First-principles data

With r2SCAN+rVV10, we obtain for a slab model of the orthorhombic Pca21 Hf₀.₅Zr₀.₅O₂ (101) surface (free-standing, 8 cation layers) (polar axis c, Hf and Zr in alternate planes, with 1 × (O replaced by 2 Cl) on each face per 37 Å² cell) (remark: not checked against measurements; it may have no barrier to the lower form; only metastable) an average bond length in cation layer 1 from the positive polar surface of 2.157 Å, an average bond length in cation layer 2 from the positive polar surface of 2.099 Å, an average bond length in cation layer 3 from the positive polar surface of 2.136 Å, an average bond length in cation layer 4 from the positive polar surface of 2.121 Å, an average bond length in cation layer 5 from the positive polar surface of 2.122 Å and an average bond length in cation layer 6 from the positive polar surface of 2.130 Å.
With r2SCAN+rVV10, we obtain for a free-standing (0001) film of 4 cation layers cut from hexagonal (P-3m1) La2O3 (indexed on a 3.9 × 3.9 × 6.1 Å cell, 2×2 cell, with 3 NH3 taken up on each face per 53 Å² cell) (remark: not checked against measurements) a mean cation–anion bond length in cation layer 1 (numbered from the surface, average of the two faces) of 2.449 Å and a mean cation–anion bond length in cation layer 2 (numbered from the surface, average of the two faces) of 2.446 Å.
With r2SCAN+rVV10, we obtain for an unsupported (100) nanosheet of 6 cation layers taken from the Pbcn polymorph of TiO₂ (isostructural with α-PbO₂) (indexed on a 4.5 × 5.5 × 4.9 Å cell, with 1 HF taken up on each face per 27 Å² cell) (remark: not checked against measurements) a mean cation–anion bond length in cation layer 1 (numbered from the surface, average of the two faces) of 1.882 Å, a mean cation–anion bond length in cation layer 2 (numbered from the surface, average of the two faces) of 1.940 Å and a mean cation–anion bond length in cation layer 3 (numbered from the surface, average of the two faces) of 1.943 Å.